gaseous OsS, name: osmium monosulfide by r2SCAN-D4//ωB97X-D3(BJ) (remark: not checked against measurements; includes a large, rough spin-orbit shift) => vertical electron affinity 2.51 eV, adiabatic electron affinity 2.53 eV, negative-ion vertical detachment energy 2.54 eV
slab model of the monoclinic ZrO$_{2}$ (-111) surface (P21/c, free-standing, 4 cation layers), uncovered surfaces by HSE06 on r2SCAN+rVV10 geometries (remark: not checked against measurements; the k-mesh can miss a band edge) => energy from the valence band maximum to the vacuum level (average of both surfaces) 7.54 eV, electron affinity referenced to the mean vacuum level of the two surfaces 2.48 eV, calculated band gap E$_{g}$ (counting any surface states) 5.05 eV
12-formula-unit rutile TiO$_{2}$ cell containing 3 Sc in place of Ti and 1 more in interstitial positions, lowest-energy configuration found, relaxed to zero stress, space group P1, parent rutile axes with a ≤ b by r2SCAN+rVV10 (remark: not checked against measurements; the rutile cell can't hold a distortion that may lower it) => unit-cell dimension a 4.700 Å, b-axis length 4.816 Å, unit cell parameter c 3.003 Å, unit-cell volume per formula unit (V/Z) 33.97 Å3, maximum absolute deviation of the lattice angles α, β, γ from 90° 1.1 deg
Li and Ga co-doped wurtzite ZnO (4.17% and 4.17% of cation sites, respectively), no applied stress, one SQS realization with cell contents Zn$_{44}$Li$_{2}$Ga$_{2}$O$_{48}$ by LDA (remark: not checked against measurements) => c-axis longitudinal acoustic velocity with piezoelectric stiffening 6.50 km/s